C$_{14}$H$_{22}$Cl$_{2}$Cu$_{2}$N$_{4}$O$_{2}$ [P$\bar{1}$], under an applied pressure of 4 GPa by DD-RSH-CAM => calculated smallest direct gap 2.396 eV